| crystal | space group | case | theory | remark | result |
|---|---|---|---|---|---|
| monoclinic PdCu5Zn6 | C2/m | Au_Zn (next to 6 Cu, 2 Pd and 4 Zn), on 1 of 18 sublattice sites | LDA | - | density of electronic states g(E) within roughly 0.4 eV on either side of the Fermi level 0.270 states/eV per atom |
| hexagonal Sr2PdCuAs2 | P-6m2 | - | r2SCAN | - | cell length a 4.262 Å; c-axis lattice parameter 8.801 Å |
| tetragonal GeSiO4 | I41md | neutral H_i, calculated in a cell of 48 atoms | PBEsol | doubtful: the cell isn't fully relaxed | computed width of the largest electronic gap close to EF 3.038 eV; computed highest occupied to lowest unoccupied eigenvalue gap 0.000 eV |
| Cs2GeF2Br2Cl2 | Fmmm | - | r2SCAN+rVV10 | - | computed VBM–CBM gap 3.12 eV |
| tetragonal V5Rh4Pd | P4/mmm | Ni_Rh (site 1 of 2), 25% Ni doping | PBEsol | - | density of electronic states g(E) within roughly 0.4 eV on either side of the Fermi level 1.085 states/eV per atom |
| CrMn2Ni | P4/mmm | (110) surface, 6.1 Å film | PBEsol | doubtful | density of electronic states g(E) within roughly 0.2 eV on either side of the Fermi level 0.677 states/eV per atom; electron spin polarization in an energy window around EF -20.28 %; maximum site-projected spin moment 3.057 μB |
| NbWO4 | I41md | - | HSEsol | - | density of electronic states g(E) within roughly 0.4 eV on either side of the Fermi level 0.259 states/eV per atom |
| tetragonal HfZr2CN2 | I4/mmm | P_C, on 1 of 5 sublattice sites | MACE-MPA-0 (machine-learned potential) | - | substitutional energy 1.02 eV |